DFT results

Task: estimate the r2SCAN+rVV10 result for Ba-doped SrTiO3 perovskite (4 Ba replacing Sr per 8 f.u.) (one quasi-random cell, (111) film at +2% biaxial strain, space group Cc) (remark: not checked against measurements; for one orientation of the dopants).
Answer: effective coordination number of Ba 11.8, largest displacement of Ba from its ideal site 0.11 Å, mean bond length of Ti 1.949 Å, shortest bond of Ti 1.861 Å, effective coordination number of Ti 5.2 and largest displacement of Ti from its ideal site 0.21 Å